Within rev-vdW-DF2, the (11-20) surface of η-Hf3N2 (R-3m) (6.4 Å film) is found to have a vacuum work function of 3.44 eV.
Within DFT (r2SCAN), the (110) surface of Ta2V3CN4 (I4/mmm) (8.4 Å film) is found to have a vacuum work function of 3.25 eV.
FeNiB (010) (Ima2) (t_film = 5.0 Å) was studied in DFT (LDA), where its vacuum work function equals 3.90 eV.
Within DFT-PBEsol, TaNbC2 (11-20) (P-6m2) (t_film = 5.5 Å) (remark: doubtful) is found to have a vacuum work function of 3.99 eV.
Within DFT-PBEsol, the (11-20) surface of ZrTaC2 (R-3m) (8.0 Å film) is found to have a vacuum work function of 3.66 eV.
Within DFT (r2SCAN), RuAl2 (110) (I4/mmm) (t_film = 4.5 Å) is found to have a vacuum work function of 4.56 eV.
TiNiSi (001) (P4/nmm) (t_film = 12.4 Å) was studied in DFT-PBE, where its vacuum work function equals 3.46 eV.
Within DFT (LDA), a film, in (11-20) orientation, of zirconium (≈8 Å thick, Zr → Hf substitution at the outermost Zr sites) (remark: doubtful) is found to have a vacuum work function of 3.41 eV.
The (010) surface of SnPbSi3CGe4 (Cm) (7.8 Å film) was studied in PW91, where its vacuum work function equals 4.19 eV.
Within DFT-PBE, the (001) surface of C11b NbSi2 (I4/mmm) (12.3 Å film) is found to have a vacuum work function of 4.18 eV. Experimentally, NbSi2 (P6222) has a work function of 4.18 eV (298 K).
Within DFT-PBEsol, C14 Laves phase ZrRu2 (10-10) (t_film = 4.4 Å) is found to have a vacuum work function of 3.86 eV.
A 2D sheet of Zr2Ti2Te3Se5 was studied in DFT-PBE, where its vacuum work function equals 5.04 eV.
The (100) surface of umangite (Cu3Se2) (t_film = 12.5 Å) was studied in DFT-PBEsol, where its vacuum work function equals 5.48 eV.
The (10-10) surface of MnNiTe2 (P-3m1) (7.0 Å film) was studied in WC, where its vacuum work function equals 4.61 eV.
TiTaC (11-20) (P3m1) (t_film = 10.7 Å) was studied in DFT-PBE, where its vacuum work function equals 3.41 eV.
Within PBE+D3(BJ), a sheet of Hf2ZrS5Te (Cm) (2 layers) (remark: doubtful) is found to have a vacuum work function of 5.19 eV.
A (001) film of AlAs (about 8 Å thick, with Sb for the outermost Al) was studied in DFT-PBE, where its vacuum work function equals 4.44 eV.
A film, in (001) orientation, of cobalt monophosphide (≈11 Å thick, P → B substitution at the outermost P sites) was studied in DFT-PBEsol, where its vacuum work function equals 4.94 eV.
Within DFT-PBE, the Ni_Co defect in a sheet of NbCoTe2 (substitution level 1/8) is found to have a vacuum work function of 3.76 eV.
A 2D sheet of triniobium octachloride (P-3m1) (thickness 1 layer) was studied in DFT (LDA), where its vacuum work function equals 4.87 eV.
Within DFT (r2SCAN), CoPdGe2 (100) (Pmn2_1) (t_film = 10.2 Å) is found to have a vacuum work function of 4.59 eV.
Within DFT (r2SCAN), TiMo3C2N2 (11-20) (P-3m1) (t_film = 7.1 Å) is found to have a vacuum work function of 3.88 eV.
Within DFT-PBE, the (001) surface of AuCuSn2 (Pnnm) (4.4 Å film) is found to have a vacuum work function of 4.30 eV.
Within DFT-PBE, the (110) surface of ZrTiSi4 (F222) (6.4 Å film) is found to have a vacuum work function of 3.98 eV.